DFT results

orthorhombic Sc2Ni4BCSi2 (Amm2) by PET-OMat-S (machine-learned potential) => energy of formation -0.53 eV/atom
KAu3S2 (P-3m1) by GGA-PBEsol => static permittivity 13.1
tetragonal MgZnSe2 (P-4m2), at 6 gigapascals by GGA-PBEsol => volume 22.2 Å³/atom
B4PAsSb2 (Pmm2) by r2SCAN+D4 => mean electron mass 0.33 m_e
monoclinic Co2Fe3 (C2/m), +2.4% (001) biaxial strain by r²SCAN => lowest optical phonon at the zone centre (negative if imaginary) 159.4 cm⁻¹
tetragonal SrNiSi (P4/nmm), -0.5% (001) biaxial strain by HSE06 => lowest optical phonon at the zone centre (negative if imaginary) 78.76 cm⁻¹
Zr2AgAl (P4/mmm), +1.5% uniaxial strain along [110] by EAM (force field) (remark: without LO-TO splitting) => top optical phonon 233 cm-1
monoclinic La2TaNbO8 (Cm) by SevenNet-0 (machine-learned potential) => volume 14.1 Å³/atom
tetragonal Ca3AgSn2 (P4/mmm) by r²SCAN => resistivity times mean free path, ρλ (along c) 43.03 10⁻¹⁶ Ω m²
tetragonal TaTiNb4Si4 (P4/m) by rVV10 => density of states within about 0.2 eV of the Fermi level 0.555 states/eV per atom
GaB2Sb3 (Imm2) by GGA-PBEsol => energy of formation 0.29 eV/atom
rhombohedral LaFeO3, -3% uniaxial strain parallel to [0001] by PET-OMat-S (machine-learned potential) => energy relative to the unstrained cell 7.712 meV/atom, uniaxial stress, positive in tension -6.771 GPa
trigonal LaScPt2Ga2 (P-3m1) by HSE06 (remark: doubtful: it includes the strain energy of another functional's geometry) => energy of formation -1.21 eV/atom
tetragonal WMoSn (I4/mmm) by GGA-PBEsol => energy of formation 0.00 eV/atom
Ag2B2Te3Se (C2) by LDA+SOC (remark: doubtful: it includes the strain energy of another functional's geometry) => energy of formation 0.18 eV/atom
CuAu-ordered CuInS2 by GGA-PBEsol => elastic constant C44 35.62 GPa, Poisson's ratio (Hill average) 0.345, longitudinal speed of sound in a polycrystal 4.800 km/s, transverse speed of sound in a polycrystal 2.337 km/s, elastic Debye temperature 284.2 K; vs experimental value: CuInS2 (I-42d): Debye temperature 264 K (bulk)